First-principles data

Compound; Space group; Theory; Remark; Result
PrGaTe2 (011) surface; #11; r2SCAN+rVV10; 4f levels left out; IP 4.79 eV
dimagnesium silicide; #225; HSE06; -; largest principal value of the lattice thermal conductivity tensor at room temperature (HSE06, phonon BTE) 11.63 W/(m·K)